[HSE] VOCl, sheet, +4.8% biaxial strain in its plane: highest spin magnetic moment among all atomic sites = 1.880 Bohr magnetons
[GGA-PBEsol] Hg2CdSTe2 (space group I-4m2, no. 119): ρ_calc = 7.084 g/cm^3, average distance from each atom to its closest neighbor = 2.699 Å, lattice parameter a = 4.480 Å, lattice parameter c = 18.71 Å, mean distance d_avg of the 4 nearest atoms from the Cd site = 2.793 Å
[SevenNet-l3i5 (machine-learned potential)] Ga2GeSe5 (space group Cmcm, no. 63): ΔEf = -0.32 eV atom⁻¹
[WC] Nb3MoC2N2 (space group P3m1, no. 156): mean atomic volume = 10.5 Å³ per atom